1. cubic TlBa2TeO6 (space group #225), element: O, hole: whole: r²SCAN, with a whole hole position of the first maximum in the first derivative of the full-core-hole O K-edge XAS spectrum 529.3 eV, full-core-hole first-peak position in O 1s XAS 531.2 eV, σ_abs at the first O K-edge XAS peak (FCH) 0.601 Mb, O K-edge XAS energy at maximum intensity, E_max (FCH) 534.1 eV
2. tetragonal Sr2CuO2Cl2 (strontium copper oxychloride) (space group #139), element: O, hole: whole: r²SCAN, with a whole hole position of the first maximum in the first derivative of the full-core-hole O K-edge XAS spectrum 528.6 eV, full-core-hole first-peak position in O 1s XAS 529.2 eV, σ_abs at the first O K-edge XAS peak (FCH) 0.304 Mb, O K-edge XAS energy at maximum intensity, E_max (FCH) 533.9 eV